## monoclinic zirconium dioxide, F_{O}-Sr_{Zr}, charge 0, spin 1/2, on the O site with 3 Zr at a mean 2.09 Å, about C1 symmetry, nucleus: Zr with 7 O at 1.99 to 2.37 Å, 2.12 Å from the atom with the most spin
PBEsol on HSE06 geometries results
remark: this charge is never the stable one; the isotropic part is numerically unsure by about 3 MHz; the isotropic part lacks core polarization
isotropic ⁹¹Zr hyperfine coupling a: 9.40 MHz

## zinc-blende gallium(III) phosphide, Os_{Ga} defect, net magnetization 2 μB (q = -1), 3 μB (q = -2)
HSE06 results
remark: the spin is unsure
transition level above valence band (-1/-2): 1.97 eV
transition level below conduction band (-1/-2): 0.29 eV

## decomposition of SiH4* to SiH3* + H* over silicon-terminated TaSi2(10-12) with preadsorbed iodine (6.5 atoms/nm²), slab area 1.53 × 10⁻¹⁴ cm² per cell
rev-vdW-DF2 results
remark: not checked against measurements; the surface itself rearranges; an adsorbed state may be short-lived; the layer rearranges into a higher form than its reference, and a lower one may exist; the search may have missed a lower arrangement of the layer
reaction energy (each species adsorbed separately): 0.69 eV

## dissociation of adsorbed CH3F into adsorbed CH3 and F on Ni/Si-terminated NiSi(010) (b < a < c setting)
harmonic transition-state theory on r2SCAN+rVV10//rev-vdW-DF2 results
remark: the same calculation in rev-vdW-DF2 missed its lab check on barriers; a structure isn't fully relaxed
log10 of the forward rate constant in s⁻¹ (200 °C): 8.0
log10 of the forward rate constant in s⁻¹ (300 °C): 8.8
log10 of the forward rate constant in s⁻¹ (400 °C): 9.4
log10 of the backward rate constant in s⁻¹ (300 °C, per site at unit coverages): -16.7
log10 of the reaction probability per collision from the gas (300 °C): -3.1

## AlEt3 adsorbed on bare bixbyite In2O3(111), coverage 0.56 per nm², intact
ωB97M-V//r2SCAN+rVV10 results
remark: not checked against measurements; counts from the monomer, though the vapour can be largely dimers; at best metastable, as a reacted form is lower in r2SCAN+rVV10
adsorption energy (negative if bound): -2.64 eV

## amorphous oxide of In and Zn in the atomic ratio 1:3, O atom (bonded to 2 In and 2 Zn; 2.56 Å from the defect) at an O vacancy holding one H (charge -1; as H on metal; the missing O was bonded to 1 In and 3 Zn; nearest metals In at 1.5 Å, Zn at 1.8 Å, Zn at 1.9 Å, Zn at 2.2 Å and In at 3.3 Å)
r2SCAN results
remark: not checked against measurements; a learned potential made the glass; it may ionize in a larger cell; metals trap two of the electrons, and in HSE06 such forms are almost never as stable as charge +1; without the cell's charged background, about 0.2 eV higher per unit of positive charge; with the core hole its sign may differ
initial-state O 1s binding-energy shift (relative to its element's mean in the defect-free film): 0.29 eV
initial-state O 1s binding-energy shift (relative to the same atom without the defect): -0.08 eV

## bare Ir(111), ordered monolayer of the carboxylic acid C5H10O2 (R-COOH → RCOO* + ½ H2, R = butyl), 5.24 molecules per nm², 1 per cell
optB88-vdW on rev-vdW-DF2 geometries results
remark: not checked against measurements; noisy by about 0.05 eV
work function of the uncoated surface: 5.77 eV

## amorphous oxide of Ga and Zn in the atomic ratio 5:1, Ga atom (bonded to 4 O; 2.12 Å from the defect) at an O vacancy (charge +2; the missing O was bonded to 3 Ga; nearest metals Ga at 2.1 Å, Ga at 2.6 Å, Ga at 2.7 Å, Ga at 2.9 Å and Ga at 3.8 Å)
HSE06 on r2SCAN geometries results
remark: such values missed their lab check; a learned potential made the glass; includes a lasting rearrangement of the glass; the sign means little, as η is near 1
quadrupole coupling C_Q of ⁷¹Ga: 52.0 MHz

## low-cristobalite SiO2(101) (single-silanol coverage: 4.9 nm⁻²), band of the umbrella of CH3 bonded to C (one mode per cell) at the reacting site after the step O-MoCl4* + BEt3 → O-MoEtCl3* + BEt2Cl (earlier: MoCl5 binds at O-H and loses Cl as HCl), computational cell 1.6 nm² in area
rev-vdW-DF2 results
remark: such values missed their lab check in r2SCAN+rVV10; the product may have lower forms
harmonic wavenumber: 1336 cm-1

## wurtzite aluminum nitride (P63mc), Zn_{Al}-Vac_{Al}, charge 0, spin 1, about Cs symmetry, nucleus: Al with 4 N at 1.85 to 1.90 Å, 4.66 Å from the atom with the most spin, mean of 2 alike
DD-PBE0 on HSE06 geometries results
remark: the ground state is unsure; may be spin-contaminated
quadrupole coupling eQVzz/h of ²⁷Al: 3.08 MHz
net spin on the atom (in its Voronoi cell): -0.004 electrons

## amorphous In-Ga-Zn oxide (In:Ga:Zn = 2:1:2), In atom (bonded to 6 O; 4.00 Å from the defect) at an O vacancy holding one H (charge +1; as H on metal; the missing O was bonded to 3 In and 1 Zn; nearest metals In at 1.8 Å, Zn at 2.0 Å, In at 2.2 Å, Ga at 3.5 Å and Zn at 3.7 Å)
r2SCAN results
remark: such values missed their lab check, which had only other elements; a learned potential made the glass; includes a lasting rearrangement of the glass
quadrupole coupling C_Q of ¹¹⁵In: -218 MHz
field-gradient asymmetry η: 0.39

## amorphous oxide of Ga and Zn in the atomic ratio 2:1, Ga atom (bonded to 4 O at 1.83 to 1.90 Å) (the 3rd highest in coupling of 3 such), defect-free, melt-quenched sample 6
HSE06 on r2SCAN geometries results
remark: such values missed their lab check; a learned potential made the glass
quadrupole coupling C_Q of ⁷¹Ga: -16.9 MHz

## Ti2N (P42/mnm), Zn migration by the interstitial mechanism
r2SCAN results
magnetic moment of Zn (in the lowest state): 0 μB
relaxation volume (in the lowest state): 11.6 Å³
shortest Zn-Ti distance (in the lowest state): 2.29 Å
shortest Zn-N distance (in the lowest state): 2.65 Å

## rutile titania, Ag_{Ti} defect, charge -2, spin 1/2, about C2h symmetry, nucleus: O with 2 Ti at 1.81 to 1.85 Å and 1 Ag at 2.30 Å, 2.3 Å from the atom with the most spin, mean of 2 alike
HSE06 results
isotropic ¹⁷O hyperfine coupling a: -2.41 MHz
axial ¹⁷O hyperfine coupling b (A∥ = a + 2b): -3.46 MHz
net spin on the atom (in its Voronoi cell): 0.016 electrons
net p spin on the atom (in its PAW sphere): 0.016 electrons

## amorphous Hf2Si2O5N2, one triplet O2 molecule
rev-vdW-DF2 on r2SCAN+rVV10 geometries results
remark: not checked against measurements; a learned potential made the glass; the search can miss sites where the gas takes an electron or reacts; in some cells the gas is partly an ion, which semilocal DFT favours, or some of the gas's spin passes to the glass
solution energy at the lowest site (from the free gas, negative if bound, median over 5 cells): 0.10 eV

## Si(111) whose top-layer Si atoms each carry one F, etch step (*Si)3Si• + PF5(g) → (*Si)3SiF + PF4(g) (the dangling bond taking F from PF5), periodic surface cell, 1.15 nm² in area
HSE06-D3(BJ)//r2SCAN+rVV10 with a CCSD(T) cluster correction results
remark: this method missed its lab check on barriers; semilocal DFT tends to lower or remove radicals' barriers
activation barrier (from the adsorbed state): 1.28 eV
reverse barrier (from the adsorbed products): 1.19 eV
overall barrier (largest rise from any state to a later one, desorption included): 1.28 eV

## 3C-silicon carbide, Ru_{Si} defect, 3C polytype, charge +1, spin 1/2, about D2d symmetry, nucleus: Si with 4 C at 1.88 to 1.90 Å, 3.12 Å from the atom with the most spin, mean of 8 alike
r2SCAN on HSE06 geometries results
net spin on the atom (in its Voronoi cell): 0.005 electrons

## perovskite CaTiO3 with 1 Bi and 1 K co-substituted on the Ca site in 8 formula units, most stable of the arrangements considered, mechanically free, symmetry Pm, pseudocubic a, b, c from shortest to longest
PBEsol results
remark: not checked against measurements; the perovskite cell's tilts and polarity may come from its cation order; functionals give different space groups
mean bond angle at the anions that join octahedra: 155.9 degrees
largest deviation of a cell angle from 90°: 0.1 degrees

## am-InGaZnO4 with a surface OH concentration of 6.9 per nm², surface O atom (bonded to H and In, and to Ga of the adsorbate; donating an H bond to O; 0.3 Å above the adsorbate-free surface's top heavy atom) beside the adsorbed product of the step O-GaEt2* + H2O → O-GaEt(OH)* + C2H6 (earlier: GaEt3 binds at O-H and loses Et as C2H6), surface concentration Γ = 0.86 nm⁻²
r2SCAN ΔSCF on r2SCAN+rVV10 geometries results
remark: its lab check passed, but had no case like this; one small patch, and a learned potential made the glass; the surface is metastable, as it has a lower form; the product may have lower forms
core-level O 1s binding energy (from the vacuum level of the adsorbate-free surface, calibrated to one measured line): 536.14 eV
core-level O 1s binding-energy shift (relative to the substrate's own line): 1.60 eV
initial-state part of the O 1s shift (relative to the substrate's own line): 0.47 eV
final-state (screening) part of the O 1s shift (relative to the substrate's own line): 1.13 eV

## reaction Ni(CO)4* → Ni(CO)3* + CO* on Ni-terminated δ-Ni2Si(100) (axes b < a < c) precovered with 22.9 Ni per nm², slab area 1.05 × 10⁻¹⁴ cm² per cell
rev-vdW-DF2 results
Ni-C distance in the transition state (breaking bond): 2.23 Å
magnitude of the transition state's imaginary frequency (rigid slab): 54 cm-1
net Bader charge on the adsorbate in the transition state: -1.20 e
zero-point correction to the forward barrier: -0.01 eV

## the aqueous cleavage of the Si-N bond of SiF3-NHSiH3 (a cluster model of silicon nitride) by F⁻, 2 further explicit waters, etchant at 1 mol/L, associative path
LC-ωPBE-D3(BJ)/SMD//B3LYP-D4 results
remark: this method missed its lab check
Gibbs energy of the fourth transition state relative to the separated reactants (Si-N breaks, 25 °C): -42.2 kJ/mol
Gibbs energy of the product complex relative to the separated reactants (25 °C): -59.1 kJ/mol

## a single Pt adatom on Pd(100)
RPBE results
remark: the same calculation in r2SCAN+rVV10 missed its lab check on metal adatoms; the slab's magnetism may be an artefact
adsorption energy from the free atom (negative if bound): -4.025 eV

## [Ga(C6H12NO4)(H2O)2]²⁺ in aqueous solution, octahedral, singlet, ligand bound by 2 alcohol OH, 1 amine N and 1 carboxyl O, protonated at coordinated alcohol O ×2; ligand, in any protonation state: bicinate
ωB97M-V/SMD//B3LYP-D4 with no outer waters results
HOMO energy: -10.520 eV
LUMO energy (may be a diffuse state): 0.364 eV
continuum solvation energy: -945.6 kJ/mol
dipole moment (about the center of mass): 16.55 D

## fluorinated rutile SnO2 (110) facet with 9.3 × 10¹⁴ F atoms/cm², ligand transfer F* + HCl → Cl* + HF, which hands Cl to a top Sn atom (originally bonded to 5 O and 1 F), periodic surface cell, 1.29 nm² in area
r2SCAN+rVV10 results
remark: sensitive to the slab's thickness
Bader charge of the reacting Sn atom at the transition state: 2.59 e
Bader charge of the reacting F atom at the transition state: -0.71 e
Bader charge of the reacting H atom at the transition state: 0.59 e
Bader charge of the reacting Cl atom at the transition state: -0.53 e

## aqueous oxidation of the Si-H bond of SiH(CH3)2-H (a cluster model of hydrogen-rich SiC or SiCO) by HO2⁻, 3 extra explicit waters, c(etchant) = 1 mol/L, oxidation in one step
PBE0-D3(BJ)/SMD//B3LYP-D4 results
remark: this method missed its lab check
Gibbs energy barrier at 25 °C (largest rise from the reactants or any minimum reached first): 78.1 kJ/mol
log10 of the Eyring rate per bond in s⁻¹ (25 °C, 1 mol/L of etchant): -0.9

## hexagonal lanthana, Zr_{La}-O_{i}, charge +2, spin 1/2, about C1 symmetry, nucleus: O with 1 O at 1.33 Å and 4 La at 2.60 to 2.82 Å, 1.33 Å from the atom with the most spin
r2SCAN on HSE06 geometries results
remark: in a test radical the isotropic part was over 25% off the all-electron value
isotropic ¹⁷O hyperfine coupling a: -42.5 MHz
axial ¹⁷O hyperfine coupling b (A∥ = a + 2b): -55.3 MHz

## O vacancy with 2 added H atoms near the amorphous La2O3/amorphous SiO2 interface, at a depth of 1.8 Å in amorphous La2O3 from interface 1
HSE06 results
remark: one site in one model
net spin moment (charge state +2): 0.00 μB

## amorphous Ga-Zn oxide (Ga:Zn = 1:1), O atom (bonded to 2 Ga and 2 Zn at 1.88 to 2.12 Å), defect-free, quenched sample 6
HSE06 on r2SCAN geometries results
remark: such values missed their lab check; a learned potential made the glass
quadrupole coupling C_Q of ¹⁷O: 3.08 MHz

## aqueous Si(OH)3-OSiH3 + H3PO4 reaction (Si–O cleavage, SiO2 cluster model), 1 additional explicit water molecule(s), etchant 1 mol/L, associative pathway
LC-ωPBE-D3(BJ)/SMD//B3LYP-D4 results
remark: this method missed its lab check; the change with temperature is unreliable
log10 of the Eyring rate per bond in s⁻¹ (80 °C, 1 mol/L of etchant): 0.3
log10 of the Eyring rate per bond in s⁻¹ (160 °C, 1 mol/L of etchant): 0.5

## α-Al2O3 (R-3c), C on O's site next to F on O's site, charge +1, spin 1, about C1 symmetry, nucleus: C with 4 Al at 1.93 to 2.10 Å, part of the defect and with the most spin
DD-PBE0 on HSE06 geometries results
remark: the ground state is unsure
isotropic ¹³C hyperfine coupling a: 20.9 MHz
axial ¹³C hyperfine coupling b (A∥ = a + 2b): -34.8 MHz
net spin on the atom (in its Voronoi cell): 1.440 electrons

## a free-standing (100) film of 7 cation layers cut from rock salt (Fm-3m) MgO, 3×3 cell, bare, doped with 1 Zn for Mg per 79 Å² cell, dopants in the second cation layer
r2SCAN+rVV10 results
remark: not checked against measurements; the k-mesh can miss a band edge
ionisation energy (face near the dopants): 5.33 eV
ionisation energy (far face): 5.32 eV
electron affinity (face near the dopants): 1.24 eV
electron affinity (far face): 1.23 eV
calculated band gap (counting any surface states): 4.10 eV

## the reaction HCHO* → HCO* + H* on Ru(0001) precovered with 0.6 cymene per nm², 1.59 nm² cell, cymene: p-cymene
optB88-vdW//rev-vdW-DF2 results
remark: the same calculation in rev-vdW-DF2 missed its lab check on clean surfaces' barriers; any barrier to entering the layer is left out
energy of the transition state relative to the gas-phase reactant: -1.24 eV